Calculated properties

scalar-relativistic Hartree-Fock gives a pair of neutral Ar and Nb atoms in vacuum (lowest-lying state found, classical elastic scattering, repulsive part of the interaction, vs. relative kinetic energy) (remark: not checked against measurements) a momentum-transfer cross section (at 100 eV) of 4.30 Å², a momentum-transfer cross section (at 300 eV) of 2.52 Å², a momentum-transfer cross section (at 1000 eV) of 1.25 Å² and a momentum-transfer cross section (at 3000 eV) of 0.599 Å².